According to PET-MAD, by heating in classical dynamics, LaPt₂Sn₂ in P2₁/m, monoclinic (temperature: 1200) has a first structural phase transition temperature (change in average-structure symmetry, MD with a universal MLIP) of 788 K.
At the PET-MAD, by heating in classical dynamics level, BaThO₃ in Pnma, orthorhombic (temperature: 1600) shows a first structural phase transition temperature (change in average-structure symmetry, MD with a universal MLIP) of 650 K.
According to PET-MAD, by heating in classical dynamics, beta-tridymite-type BeF₂ in P6₃/mmc, hexagonal (temperature: 800) has a first structural phase transition temperature (change in average-structure symmetry, MD with a universal MLIP) of 175 K.
At the PET-MAD, by heating in classical dynamics level, Ba₃Al₄O₉ in C2, monoclinic (temperature: 1200) shows a first structural phase transition temperature (change in average-structure symmetry, MD with a universal MLIP) of 262 K.